| crystal | symmetry | functional | elastic modulus C33 [GPa] | elastic modulus C44 [GPa] | isotropic Poisson ratio (VRH) | polycrystalline longitudinal sound velocity [km/s] | transverse wave speed cT in a polycrystalline solid [km/s] | θD from the mean sound velocity [K] |
|---|---|---|---|---|---|---|---|---|
| VCr2Mn | I4/mmm | GGA-PBEsol | 511.7 | 95.24 | 0.302 | 7.511 | 3.998 | 592.7 |